First-principles data

Y2CuO4 [Cmce], (110) surface plane, 9.8-Å-thick slab / PBEsol+DMFT / largest lasting moment of a d shell in the paramagnet: 0.107 μB / largest instantaneous moment of a d shell: 0.888 μB
ScCu2O4 [I41/a], neutral He_i defect, 28 atoms per supercell / PBEsol+DMFT / largest lasting moment of a d shell in the paramagnet: 0.574 μB / largest instantaneous moment of a d shell: 0.886 μB
ErMn2Si2 [I4/mmm], (100) surface plane, 3.8-Å-thick slab / PBEsol+DMFT / largest lasting moment of a d shell in the paramagnet: 2.823 μB / largest instantaneous moment of a d shell: 3.144 μB
SrMnIrP2 [I-4m2], (100) surface plane, 7.9-Å-thick slab / PBEsol+DMFT / largest lasting moment of a d shell in the paramagnet: 2.797 μB / largest instantaneous moment of a d shell: 3.073 μB
Ni7Zn [Fm-3m], neutral V_Ni defect (next to 10 Ni and 2 Zn), 32 atoms per supercell / PBEsol+DMFT / largest lasting moment of a d shell in the paramagnet: 0.287 μB / largest instantaneous moment of a d shell: 1.041 μB
CoNi4Al3 [Cmmm] / PBEsol+DMFT / largest lasting moment of a d shell in the paramagnet: 0.467 μB / largest instantaneous moment of a d shell: 1.450 μB / mass enhancement of the quasiparticles: 1.606
CaNb3O8 [Cm] / PBEsol+DMFT / largest lasting moment of a d shell in the paramagnet: 0.328 μB / largest instantaneous moment of a d shell: 1.429 μB
Cr3Ta2NbC6 [P3m1] / PBEsol+DMFT / largest lasting moment of a d shell in the paramagnet: 1.148 μB / largest instantaneous moment of a d shell: 2.160 μB
alpha-V2O5 [Pmmn], Re substituting for V, 1 in 8 / PBEsol+DMFT / largest lasting moment of a d shell in the paramagnet: 0.866 μB / largest instantaneous moment of a d shell: 1.639 μB
Ca2RuNiGe2 [P-4m2] / PBEsol+DMFT / largest lasting moment of a d shell in the paramagnet: 0.094 μB / largest instantaneous moment of a d shell: 1.435 μB
Co3IrAl4 [Pmmm] / PBEsol+DMFT / largest lasting moment of a d shell in the paramagnet: 0.200 μB / largest instantaneous moment of a d shell: 1.331 μB / mass enhancement of the quasiparticles: 1.409
D019 WCo3 [P63/mmc], V substituting for Co, 1 in 18 / PBEsol+DMFT / largest lasting moment of a d shell in the paramagnet: 0.743 μB / largest instantaneous moment of a d shell: 1.920 μB
Pd4Ni, (001) film, about 9 Å thick ({100} on the underlying cubic axes) / PBEsol+DMFT / largest lasting moment of a d shell in the paramagnet: 0.692 μB / largest instantaneous moment of a d shell: 1.072 μB / mass enhancement of the quasiparticles: 1.644
TiV2C2, (11-20)-cut slab, film thickness ~7 Å, plane indexed on the ordered lattice, Zr replacing the outermost Ti atoms / PBEsol+DMFT / largest lasting moment of a d shell in the paramagnet: 0.481 μB / largest instantaneous moment of a d shell: 1.897 μB / mass enhancement of the quasiparticles: 1.328
MnPtCu2 [I4/mmm], Ga_Cu defect, 10% Ga-doped / PBEsol+DMFT / largest lasting moment of a d shell in the paramagnet: 3.750 μB / largest instantaneous moment of a d shell: 3.868 μB
nickel diphosphide [Pnnm], Ag_Ni defect, 25% Ag-doped / PBEsol+DMFT / largest lasting moment of a d shell in the paramagnet: 0.049 μB / largest instantaneous moment of a d shell: 1.042 μB
Pd3Se2 [R32] / PBEsol+DMFT / largest lasting moment of a d shell in the paramagnet: 0.037 μB / largest instantaneous moment of a d shell: 0.825 μB / mass enhancement of the quasiparticles: 1.078
ordered CrS1.5Se0.5 [P3m1], neutral Se_Cr defect (next to 3 S and 3 Se), 24 atoms per supercell / PBEsol+DMFT / largest lasting moment of a d shell in the paramagnet: 1.439 μB / largest instantaneous moment of a d shell: 2.358 μB
L12 VPd3, In_V defect, 1/8 substitution / PBEsol+DMFT / largest lasting moment of a d shell in the paramagnet: 1.852 μB / largest instantaneous moment of a d shell: 2.495 μB
Sr2Ni3 [P-3m1] / PBEsol+DMFT / largest lasting moment of a d shell in the paramagnet: 0.172 μB / largest instantaneous moment of a d shell: 0.979 μB / mass enhancement of the quasiparticles: 1.635
Co2Al3 [I4/mmm], neutral V_Co defect, 25 atoms per supercell / PBEsol+DMFT / largest lasting moment of a d shell in the paramagnet: 0.320 μB / largest instantaneous moment of a d shell: 1.336 μB
FeRuZn6 [Cmcm] / PBEsol+DMFT (remark: not the ground state) / largest lasting moment of a d shell in the paramagnet: 1.776 μB / largest instantaneous moment of a d shell: 2.110 μB
Rh4Cu5 [I4/mmm] / PBEsol+DMFT / largest lasting moment of a d shell in the paramagnet: 0.202 μB / largest instantaneous moment of a d shell: 1.235 μB / mass enhancement of the quasiparticles: 1.242
Hf5VC2N4 [P3m1], neutral Vac_N defect (site 4 of 4), 48 atoms per supercell / PBEsol+DMFT / largest lasting moment of a d shell in the paramagnet: 0.594 μB / largest instantaneous moment of a d shell: 1.894 μB
W2CrS4Se2 [P3m1], neutral V_S defect (site 3 of 4), 36 atoms per supercell / PBEsol+DMFT / largest lasting moment of a d shell in the paramagnet: 0.116 μB / largest instantaneous moment of a d shell: 2.060 μB
ordered YTa0.5Nb0.5Si [P-4m2] / PBEsol+DMFT / largest lasting moment of a d shell in the paramagnet: 0.118 μB / largest instantaneous moment of a d shell: 1.712 μB
BaMnP2S8 [P-3], (10-10) surface plane, 10.0-Å-thick slab / PBEsol+DMFT / largest lasting moment of a d shell in the paramagnet: 3.721 μB / largest instantaneous moment of a d shell: 3.888 μB
CsCl-type RhIn, Sb_In defect, 1/16 substitution / PBEsol+DMFT / largest lasting moment of a d shell in the paramagnet: 0.111 μB / largest instantaneous moment of a d shell: 1.141 μB
ZnBi2MnO6 [R3], neutral O vacancy (3-fold site), 30-atom cell / PBEsol+DMFT / largest lasting moment of a d shell in the paramagnet: 3.587 μB / largest instantaneous moment of a d shell: 3.728 μB
MgNi3 [P63/mmc], (0001) surface plane, 8.2-Å-thick slab / PBEsol+DMFT / largest lasting moment of a d shell in the paramagnet: 0.333 μB / largest instantaneous moment of a d shell: 0.975 μB / mass enhancement of the quasiparticles: 2.306
TaMnCo2 [Fm-3m], neutral V_Mn defect, 32 atoms per supercell / PBEsol+DMFT / largest lasting moment of a d shell in the paramagnet: 3.602 μB / largest instantaneous moment of a d shell: 3.755 μB
V2Ni9Ga [P4/mmm], Si substituting for Ga, 1 in 4 / PBEsol+DMFT / largest lasting moment of a d shell in the paramagnet: 0.495 μB / largest instantaneous moment of a d shell: 1.922 μB